DFT results

When fluorite-type PtSn2 [Fm-3m] (+1% biaxial strain in the (111) plane) is calculated with DFT (r2SCAN), the lattice constant a is 6.503 Å, the density is 10.45 g/cm³, the mean distance to the nearest neighbour is 2.790 Å, the shortest distance from Pt to its first shell of neighbours is 2.790 Å, the longest distance from Pt to its first shell of neighbours is 2.825 Å and the strain normal to the (111) plane is -1.139 %. In the lab, unstrained PtSn2 (fluorite type, Fm-3m) shows a = 6.425 Å.
When HgSc8ZnZr2 [I4/mmm] is calculated with hybrid DFT (HSE06), the density of states within about 0.4 eV of the Fermi level is 0.961 states/eV per atom.
We ran DFT (r2SCAN) on Ge3Si [R3m] (+2% biaxial strain in the (0001) plane, other dimensions held) and found that its energy relative to the unstrained cell is 10.08 meV/atom and its mean in-plane stress, positive in tension is 3.688 GPa.
We ran WC on Al2CaTe4 [P4/nbm] (biaxially strained by -1% in the (001) plane) and found that its calculated smallest direct gap is 1.295 eV.
We ran HSE06+D3(BJ) on sudovikovite (platinum diselenide) (uniaxially strained by +1% along [11-20]) (remark: doubtful: it relaxed to a cell whose proportions differ from the given one's by over 8%) and found that its lowest optical phonon at the zone centre (negative if imaginary) is 186.0 cm⁻¹.
When HfS6SnZr [P312] (using the HfZrSnSe6 cell parameters) is calculated with r2SCAN+D3(BJ), the lowest optical phonon at the zone centre (negative if imaginary) is 40.73 cm⁻¹.
We ran hybrid DFT (HSE06) on CrNi3Zn2 [P4/mmm] (remark: without LO-TO splitting) and found that its highest zone-center phonon is 282 cm-1.
We ran hybrid DFT (HSE06) on GeSc3Se2 [Immm] and found that its density of states within about 0.2 eV of the Fermi level is 0.254 states/eV per atom.
When AlB3N4 [P-4m2] (biaxially strained by +2.4% in the (001) plane) is calculated with SG4, the energy relative to the unstrained cell is 15.67 meV/atom and the mean in-plane stress, positive in tension is 15.02 GPa.
We ran hybrid DFT (HSE06) on Y6WO12 [R-3] and found that its calculated band gap is 4.6 eV.
We ran DFT (r2SCAN) on NbO5V [Ama2] (biaxially strained by +3.6% in the (001) plane) and found that its lattice constant a is 9.813 Å, its lattice constant b is 8.005 Å, its lattice constant c is 7.240 Å, its density is 2.614 g/cm³, its mean distance to the nearest neighbour is 1.704 Å and its shortest distance from V to its first shell of neighbours is 1.704 Å.
When AlHfV [P4/nmm] is calculated with DFT (PBEsol), the calculated band gap is 0.0 eV.
We ran HISS on In2GeTe [I-42d] (-1.6% biaxial strain in the (001) plane) and found that its volume is 32 Å³/atom.
When Au2RhRu [F222] is calculated with hybrid DFT (HSE06), the calculated band gap is 0.0 eV.
When YTaGe [P4/nmm] is calculated with vdW-DF-cx, the density of states within about 0.2 eV of the Fermi level is 0.978 states/eV per atom.
We ran vdW-DF2 on C6Si3TaTi2 [P3m1] (remark: doubtful: the average over energy may be far from the value at the Fermi level itself, and can even change the other way) and found that its density of states within about 0.4 eV of the Fermi level is 0.251 states/eV per atom.
We ran DFT (PBEsol) on Ge4Hf3TiZr4 [I-42m] (using the Zr4TiNb3Ge4 cell parameters) and found that its lowest optical phonon at the zone centre (negative if imaginary) is 69.45 cm⁻¹.
When Ga2NiRh3 [Cmmm] is calculated with DFT-LDA (remark: doubtful: it includes the strain energy of another functional's geometry), the formation energy is -0.5 eV/atom.
When AgRu2W [Cmcm] is calculated with DFT (r2SCAN), the formation energy is 0.4 eV/atom.
When Cs2F4RbTl [P2/m] is calculated with HSE06+BSE, the binding energy of the lowest direct exciton is 1.384 eV, the energy of the lowest bright exciton is 4.195 eV and the refractive index at 589 nm with excitons is 1.791.
When AlIn6Sb7 [R3m] is calculated with PET-OMat-S (machine-learned potential), the volume is 36 Å³/atom.
When Cd2HgS2Se [P1] is calculated with BEEF-vdW, the hole mass (harmonic mean over directions) is 0.849 m_e and the energy of mixing from Hg3S2Se and Cd3S2Se in the C2 structure is 15.93 meV/atom.
When zinc-blende beryllium telluride (shear strain of +1.5% between the [110] and [001] directions) is calculated with DFT (PBEsol), the lowest optical phonon at the zone centre (negative if imaginary) is 468.3 cm⁻¹.
We ran TPSS on AsCTi2 [R-3m] and found that its density of states within about 0.2 eV of the Fermi level is 0.750 states/eV per atom, its mean Fermi velocity is 2.972 10⁵ m/s and its energy relative to the P63/mmc structure is 92.52 meV/atom.